Crystal; Space group; System; Method; Remark; Result
the gas-phase reaction [BEtCl2]2 → 2 BEtCl2; -; -; ωB97M-V//PBE0-D3(BJ); "not checked against measurements; the dimer is a loose pair"; "heat of dissociation at 298 K 16.9 kJ mol⁻¹; Gibbs free energy of reaction at 298 K and 1 bar -32 kJ mol⁻¹; Gibbs free energy of reaction at 500 K and 1 bar -71 kJ mol⁻¹; Gibbs free energy of reaction at 700 K and 1 bar -109 kJ mol⁻¹"
copper (Cu); Fm-3m; relaxed [100] tensile loading at a fixed hydrostatic pressure of −2 GPa, stress and strain measured from equilibrium at that pressure; DFT-PBEsol; past the first instability in r2SCAN; "true stress in tension at 27.5% strain 25.4 GPa; true stress in tension at 30% strain 26.3 GPa; true stress in tension at 32.5% strain 26.9 GPa; true stress in tension at 35% strain 27.2 GPa; true stress in tension at 37.5% strain 27.3 GPa; true stress in tension at 40% strain 27.1 GPa"
monoclinic HfO2; P21/c; Cu migration by the interstitial mechanism, path: the lowest for long-range travel, charge +2; DFT-r2SCAN; "a rival form or path lies close; the supercell may bias an open shell's anisotropy; not checked against measurements"; "lowest principal value of the migration dipole tensor, P_saddle − ⟨P_ground⟩ with the ground state averaged over its orientations (positive when it dilates the lattice) 0.5 eV; middle eigenvalue of ΔP = P_saddle − ⟨P_ground state⟩, with ⟨ ⟩ the average over orientations (positive for lattice expansion) 10.9 eV; largest eigenvalue of ΔPij = Pij(saddle) − ⟨Pij(ground state)⟩ averaged over orientations (positive for lattice expansion) 17.5 eV"
bixbyite indium oxide; Ia-3; substitutional Ga on the In site, charge +1, spin 1/2, on the In site with 6 O at a mean 2.18 Å, about C1 symmetry, nucleus: O with 1 Ga at 2.13 Å and 2 In at 2.23 to 2.34 Å, with the most spin; DFT-HSE06; -; "¹⁷O isotropic hyperfine coupling constant -43.2 MHz; anisotropic ¹⁷O hyperfine coupling constant b (A∥ = a + 2b) -113 MHz; CQ(¹⁷O) -12.7 MHz; electric field gradient asymmetry parameter 0.11; Voronoi spin population of the atom 0.751 electrons; s-projected spin magnetization within the atom's PAW sphere 0.011 electrons"
ligand substitution reaction of [Co(H2O)6]²⁺ with C6H5O7³⁻ that produces [Co(C6H5O7)(H2O)3]⁻ and 3 H2O in aqueous medium; -; ligand, in any protonation state: citrate; LC-ωPBE-D3(BJ)/SMD//B3LYP-D4 with no outer waters; "the same calculation in ωB97M-V/SMD missed its lab check; the method's mean absolute error on like measurements is 8.8 log units"; log K for binding at 25 °C 22.4
Mo(110)-(2×1)-O (θ = 1/2, 3-fold hollow sites); -; O atom (bonded to C, and to Mo of the surface) of intact adsorbed CoCp(CO)2, surface coverage 0.89 nm⁻²; r2SCAN ΔSCF on r2SCAN+rVV10 geometries; its lab check passed, but had no case like this; O 1s core-level binding energy relative to EF (calibrated against one experimental peak) 531.31 eV
gaseous COBr2; -; name: carbonyl bromide; PBE0-D3(BJ)//ωB97X-D3(BJ); -; vertical ionization potential 10.73 eV
bare monoclinic ZrO2(-111); -; "O atom (in C5HF6O2; bonded to C, and to Zr of the surface; one of 2 alike) of reacted hexafluoroacetylacetone (enol) (split into C5HF6O2 (on Zr) and H (on O)), coverage 0.75 per nm²"; PBEsol ΔSCF on r2SCAN+rVV10 geometries; "its lab check passed, but had no case like this; other products may be lower"; "O 1s binding energy (referenced to the vacuum level of the adsorbate-free surface, calibrated to one measured line) 537.45 eV; O 1s binding energy shift relative to the substrate peak 2.11 eV"
gaseous TiF2(NH3)⁻; -; anion of: amminedifluorotitanium; ωB97M-V//ωB97X-D3(BJ); spin-contaminated; multiplicity of the electronic ground state 2
RhSc3C4; C2/m; r2SCAN cell and atomic positions, with b > a > c; LAK + Boltzmann transport with a constant mean free path; "the same calculation in r2SCAN missed its lab check; so anisotropic that a polycrystal's value can lie far from the mean"; "single-band carrier concentration at 295 K from the absolute value of the mean RH 0.545 ×10²² cm⁻³; 295 K Hall mobility per nm of MFP 2.82 cm²/Vs"
gaseous GeMe2(OH)2⁺; -; doublet, cation of: dihydroxydimethylgermane; ωB97X-D3(BJ); -; zero-point energy 2.692 eV
gallium antimonide (GaSb); -; substitutional Cl on the Sb site; DFT-HSE06; a further charge may be stable; q_max (stable charge states) 2 e
single Cu adatom on Ru(0001) with Ag in a quarter of its top layer; -; -; RPBE; "the same calculation in r2SCAN+rVV10 missed its lab check on metal adatoms; the added element's arrangement is assumed"; adsorption energy referenced to the isolated gas-phase atom (negative if bound) -2.802 eV
bare (100) face of TiN; -; "reaction [C5H4N]* + MoO2Cl2 → Cl* + [C5H4N]MoO2Cl* at a full inhibitor layer of pyridine (bound by pyridine → C5H4N* + ½ H2; 4.5 per nm²), surface cell area 1.78 nm², p = 10 Pa"; transition-state theory on optB88-vdW//r2SCAN+rVV10; "not checked against measurements; from a constrained structure, not a true saddle; the adsorbed precursor is ionized, so this holds only at about one per cell; the product can fall back, so it assumes a further step that takes 1 s; the top may be a constrained point on the way into the layer; with estimated vibrations"; "log₁₀ of the net reaction rate per surface site (s⁻¹) at 250 °C, side reactions ignored -21.2; log₁₀ of the net reaction rate per surface site (s⁻¹) at 400 °C, side reactions ignored -19.7; log₁₀ of the net reaction rate per surface site (s⁻¹) at 550 °C, side reactions ignored -18.6"
aluminum nitride (AlN); -; substitutional Ba on the Al site; DFT-HSE06; -; "r_min(Ba–N), charge state q = -1 2.39 angstrom; Ba displacement from the ideal lattice site, charge state -1 0.13 angstrom"
loss of neutral CO from MnBr(CO)⁻ to form MnBr⁻ in the gas phase; -; -; ωB97M-V//ωB97X-D3(BJ); "not checked against measurements; spin-contaminated; the ion may have a lower form"; fragmentation energy at 0 K 0.14 eV
electron-induced dipolar dissociation of gaseous SnH3(CF3) into H⁻ and SnH2(CF3)⁺; -; -; PBE0-D3(BJ)//ωB97X-D3(BJ); not checked against measurements; thermodynamic threshold energy at 0 K 10.51 eV
Cu2O(100) with 5.6 bridging OH/nm² (model of native copper oxide); -; "reaction C3H9Si* + H2O → C3H10OSi + H* at a full inhibitor layer of (dimethylamino)trimethylsilane (bound by SiMe3(NMe2) + H* → SiC3H9* + C2H7N; 2.8 per nm²), A = 1.43 nm² per cell"; rev-vdW-DF2//r2SCAN+rVV10; r2SCAN+rVV10 missed its lab check on layers' densities and losses; "energy barrier with respect to the adsorbed state 1.21 eV; ETS − E(separated reactants) 1.11 eV; ΔE, separated reactants → adsorbed products -0.33 eV; E(separated products) − E(separated reactants) 0.40 eV; desorption energy of the gaseous by-product 0.73 eV"
diamond cubic Si; Fd-3m; Fe on Si's site, net spin 4 μB at charge 0 and 5 μB at charge -1; HSE06 + one-dimensional multiphonon theory; "the spin is unsure; the carrier changes its orbital on the way; from an extrapolated curve; other routes probably dominate; such values missed their lab check badly, and real capture can be far faster"; "σp (direct multiphonon, 300 K, q = -1) 8.7e-17 cm²; σp (direct multiphonon, 150 K, q = -1) 3.9e-18 cm²; σp (direct multiphonon, 450 K, q = -1) 5.5e-16 cm²; Cp (300 K, direct multiphonon capture, defect charge q = -1 before capture) 1.4e-09 cm³/s; Ea(σp) near 300 K, q = -1 before capture 0.12 eV"
hafnium silicate (HfSiO4); I4_1/amd; substitutional Sb on the Hf site, most favourable atomic arrangement for each defect charge; DD-r2SCAN; not checked against measurements; "min eig(Pij), elastic dipole tensor, q = -1, EF − E_VBM = 0 (positive for expansion) 16.8 eV; middle of the three eigenvalues of the elastic dipole P, charge state q = -1, Fermi level pinned at the VBM, P > 0 for expansion 16.8 eV; elastic dipole tensor, max. principal value (q = -1, EF at VBM, > 0 for expansion) 18.2 eV"
Mo((CH3)3CNH)((CH3)3CN)(NH3) adsorbed on Mo/N-terminated β-Mo2N(001); -; -; rev-vdW-DF2; "this method missed its lab check; the program warned about an electronic state"; formation energy taking Mo(s), CH4(g), NH3(g) and H2(g) as the reference states 2.42 eV
the gas-phase dissociative ionization e⁻ + SiHCl2 → SiCl2⁺ + H + 2 e⁻; -; -; r2SCAN-D4//ωB97X-D3(BJ); not checked against measurements; thermodynamic threshold energy at 0 K 11.54 eV
alpha-Ga2O3; R-3c; Zr on Ga's site, with the pure elements as reservoirs; rev-vdW-DF2 with HSE06 band edges; not checked against measurements; "ΔHf (EF = E_VBM + Eg/2) -4.24 eV; favored charge state for the Fermi level at the gap center 1 e"
Cu3Pt; Pm-3m; -; DFT-PBEsol; not checked against measurements; "e-ph coupling constant 0.131; transport electron-phonon coupling constant λtr 0.146; ωln (log-averaged phonon frequency) 14.9 meV"
head-to-tail 90° (101) domain wall in tetragonal PbTiO3 containing a substitutional Sc_Ti defect; -; charge state -1, defect at fractional coordinates (0.5, 0.5, 0.5) of the nonpolar parent cell, one defect per 89 Å² of domain wall; r2SCAN on r2SCAN+rVV10 geometries; "not checked against measurements; a lower bound"; Eb of the pristine domain wall (same wall area) 0.047 eV
short-circuited TiB2(0001)/AlN(0001)/TiB2(0001) capacitor with a wurtzite film and Ti-terminated electrodes; -; 8 cation planes thick, AlB2-type TiB2 strained to fit the film, abrupt single-domain model, at the interface that the polarization points away from; r2SCAN+rVV10; not checked against measurements; "N_contacts/A for N(film)–Ti(electrode) 36.0 per nm²; shortest contact distance between film N and electrode Ti atoms 2.41 angstrom; average length of interfacial contacts between N atoms of the film and Ti atoms of the electrode 2.42 angstrom; N_contacts/A for Al(film)–Ti(electrode) 36.0 per nm²; shortest contact distance between film Al and electrode Ti atoms 2.88 angstrom; average length of interfacial contacts between Al atoms of the film and Ti atoms of the electrode 2.89 angstrom"
an isolated pair of neutral Si and Mo atoms; -; lowest electronic state found, the interaction energy over the bare nuclei's repulsion; scalar-relativistic r2SCAN; not checked against measurements; "screening function χ at an internuclear separation of 0.5 Å 0.0667; screening function χ at an internuclear separation of 0.6 Å 0.0452; screening function χ at an internuclear separation of 0.7 Å 0.0324; screening function χ at an internuclear separation of 0.8 Å 0.0238; screening function χ at an internuclear separation of 0.9 Å 0.0174; screening function χ at an internuclear separation of 1 Å 0.0124"
hydrogenated amorphous silicon (a-Si:H) containing 10% hydrogen (H12Si108 supercell); -; one CO2 molecule, solute at rest in its lowest-energy site in one amorphous cell, centred 2.16 Å from the nearest atom of the solute-free host, minimum solute–host separation r(C–H) = 2.29 Å; r2SCAN+rVV10; "a learned potential made the glass; for the intact gas, which may also react with the glass"; "net Bader charge on the molecule -0.09 e; length of the molecule's longest bond 1.173 angstrom; maximum host-atom displacement 0.25 angstrom; host strain energy 0.09 eV"
polar orthorhombic (Pca21) HfO2 with Sn on 3.12% of the cation sites and uncompensated vacancies on 1.56% of the O sites; -; stress-free, one quasi-random Hf31SnO63 cell; DFT-r2SCAN; not checked against measurements; "average low-frequency dielectric constant at constant strain 22.2; one third of the trace of the optical dielectric tensor 4.80; static k value along the long a-axis at fixed strain 19.7; clamped static relative permittivity along b 23.8; εcc(0) at fixed strain, c being the polar axis 23.0"
gas-phase ion-pair formation e⁻ + [AlMe2Cl]2 → AlMe2Cl⁺ + AlMe2Cl⁻ + e⁻; -; -; ωB97M-V//ωB97X-D3(BJ); not checked against measurements; thermodynamic threshold energy at 0 K 10.61 eV
gas-phase dissociation CrO2Me2 → CrO2Me + CH3; -; -; ωB97M-V//ωB97X-D3(BJ); "not checked against measurements; unsure, as CCSD(T) disagrees; the double hybrid and the other functionals disagree"; bond dissociation energy (BDE) at 0 K 2.23 eV
gas-phase dissociation TiF3(NMe2)⁻ → TiF2(NMe2)⁻ + F; -; -; ωB97M-V//ωB97X-D3(BJ); "not checked against measurements; a ground state's spin is unsure"; fragmentation energy at 0 K 6.45 eV